Simulation summary

compound; system; method; remark; result
the reaction cyclo[C(CCH)CCHCHCHCH]* → cyclo[C(C)CCHCHCHCH]* + CH* on Mo(110); -; r²SCAN+rVV10//rev-vdW-DF2; the same calculation in rev-vdW-DF2 missed its lab check; ETS − EIS, with the adsorbed reactant as initial state 1.16 eV
the reaction SiCl2F2* → SiClF2* + Cl* on Si-terminated C54-TiSi2(111); -; r²SCAN+rVV10//rev-vdW-DF2; the same calculation in rev-vdW-DF2 missed its lab check; "ETS − EIS, with the adsorbed reactant as initial state 0.72 eV; transition-state energy relative to the gas-phase reactant 0.39 eV"
RhCl(CO)2* dissociation into RhCl(CO)* and CO* on Rh(111) with 6.0 preadsorbed CH3 per nm²; A = 1.01 nm²; rev-vdW-DF2; "this method missed its lab check on clean surfaces' barriers; the barrier may be too high, as the path starts above the reactants' lowest state; the layer rearranges into a higher form than its reference, and a lower one may exist; the search may have missed a lower arrangement of the layer"; "ETS − EIS, with the adsorbed reactant as initial state 0.38 eV; transition-state energy relative to the gas-phase reactant -2.75 eV; ΔEa,app (covered − clean), with gas-phase reference states 0.54 eV"
decomposition of chemisorbed or physisorbed CH3C(CH2)CH2 to surface-bound CH3C(CH)CH2 and H on Al/Sc-terminated Al3Sc(111); -; rev-vdW-DF2; this method missed its lab check; ETS − EIS, with the adsorbed reactant as initial state 0.88 eV
CH3C(C)C(C)CH3* → CH3C(C)CCH3* + C* on Ru(0001); -; r²SCAN+rVV10//rev-vdW-DF2; the same calculation in rev-vdW-DF2 missed its lab check; ETS − EIS, with the adsorbed reactant as initial state 1.28 eV
reaction Cu(iPr-amd)* → Cu(CH3CH(CH2)NC(CH3)NCH(CH3)CH3)* + H* on Al-terminated θ-CuAl2(001) precovered with 6.6 CH3 per nm²; 1.83 nm² cell, iPr-amd: N,N'-diisopropylacetamidinate; r²SCAN+rVV10//rev-vdW-DF2; "the same calculation in rev-vdW-DF2 missed its lab check on clean surfaces' barriers; the surface itself rearranges; the layer rearranges into a higher form than its reference, and a lower one may exist"; "ETS − EIS, with the adsorbed reactant as initial state 1.72 eV; transition-state energy relative to the gas-phase reactant -1.88 eV; ΔEa,app (covered − clean), with gas-phase reference states 1.33 eV"
reaction Ni(tmeda)* → Ni* + tmeda* on Ni/Si-terminated NiSi(111); tmeda: tetramethylethylenediamine; rev-vdW-DF2; this method missed its lab check; ETS − EIS, with the adsorbed reactant as initial state 0.95 eV
the reaction SiCl2I2* → SiCl2I* + I* on Si-terminated TiSi(210) (axes b < c < a); -; rev-vdW-DF2; "this method missed its lab check; an adsorbate has partly split; the barrier may be too low, as DFT didn't follow the whole path; it probably has a faster way to split"; ETS − EIS, with the adsorbed reactant as initial state 0.05 eV
the reaction AlI* → Al* + I* on Al/Ni-terminated NiAl(110); -; r²SCAN+rVV10//rev-vdW-DF2; the same calculation in rev-vdW-DF2 missed its lab check; "ETS − EIS, with the adsorbed reactant as initial state 0.80 eV; transition-state energy relative to the gas-phase reactant -2.15 eV"
N(CH3)2 transfer from adsorbed Al(N(CH3)2)2Cl to the Al-terminated Al3Ta(110) surface to leave adsorbed Al(N(CH3)2)Cl; -; rev-vdW-DF2; this method missed its lab check; "ETS − EIS, with the adsorbed reactant as initial state 0.97 eV; transition-state energy relative to the gas-phase reactant -2.14 eV"
H loss from cyclo[CCHCH(O)CHCHCH]* to the surface, giving cyclo[CCH(O)CHCCHCH]* + H*, on W(110); -; rev-vdW-DF2; this method missed its lab check; ETS − EIS, with the adsorbed reactant as initial state 1.11 eV
the reaction CHNH2* → CHNH* + H* on Al/Rh-terminated RhAl(110); -; r²SCAN+rVV10//rev-vdW-DF2; the same calculation in rev-vdW-DF2 missed its lab check; ETS − EIS, with the adsorbed reactant as initial state 0.87 eV
surface reaction Hacac(ads) → acac(ads) + H(ads) on Ir(111); Hacac: acetylacetone (enol), acac: acetylacetonate; optB88-vdW//rev-vdW-DF2; the same calculation in rev-vdW-DF2 missed its lab check; "ETS − EIS, with the adsorbed reactant as initial state 0.54 eV; transition-state energy relative to the gas-phase reactant -0.94 eV"
decomposition of chemisorbed or physisorbed CH2CHCHCH to surface-bound CHCHCHCH and H on N/Ti-terminated TiN(100); -; RPBE//rev-vdW-DF2; -; ETS − EIS, with the adsorbed reactant as initial state 1.41 eV
H atom transfer from adsorbed CH3C(CH3)CH3 to the Si-terminated (112) surface of tetragonal WSi2, leaving CH3C(CH2)CH3*; -; RPBE//rev-vdW-DF2; -; ETS − EIS, with the adsorbed reactant as initial state 1.98 eV
reaction Ru(chd)(CO)3* → Ru(CO)3* + chd* on Ru/Si-terminated CsCl-type RuSi(110); chd: 1,3-cyclohexadiene; rev-vdW-DF2; "this method missed its lab check; the path may rise further; only an estimate, as no saddle converged"; "ETS − EIS, with the adsorbed reactant as initial state 0.28 eV; transition-state energy relative to the gas-phase reactant -0.35 eV"